DFT results

formula  space group  system  functional  remark  ionization energy [eV]
α-CdSO4(100) surface  -  9.9-Å-thick slab  DFT (PBE)  -  7.62
ordered GeSe0.5Te0.5  Pmc2_1  nanosheet, 1 monolayer  HSE06@PBE  -  4.45
PbSnSe2  R-3m  (11-20) surface, 4.3 Å film  DFT (PBE)  -  4.59
AlB2N3(100) surface  Imm2  6.8-Å-thick slab  HSEsol  -  6.49
GaAl2As3(010) surface  Imm2  12.2-Å-thick slab  RPBE  -  4.96
TiO2  -  film, in (100) orientation,, roughly 14 angstroms thick  DFT-LDA  -  7.81
WSSe  R3m  nanosheet, 2-layer stack  SCAN  doubtful  5.86
β-Si3N4(0001) surface  -  7.3-Å-thick slab  DFT (PBEsol)  -  5.83
ZrSiC2(11-20) surface  R3m  9.9-Å-thick slab  DFT (r2SCAN)  -  3.65
ordered InP0.5Sb0.5(11-20) surface  P3m1  4.4-Å-thick slab  DFT (PBE)  -  5.22
gamma-Y2Si2O7  P21/c  (010) surface, 5.4 Å film  HSE06@PBE  -  7.42
SnGeO4  P21/c  (001) surface, 10.3 Å film  DFT (PBE)  -  7.21
Sr2CN2Cl2(010) surface  C2/m  6.3-Å-thick slab  r2SCAN+D4  -  4.75
ZrO2(100) surface  P4_2/nmc  5.3-Å-thick slab  DFT-LDA  -  4.91
Ge3SSeTe  Cm  (010) surface, 8.0 Å film  hybrid DFT (HSE06)  -  5.35
ordered Mg0.5Cd0.25Hg0.25Te(010) surface  Cm  11.7-Å-thick slab  DFT (PBE)  -  5.44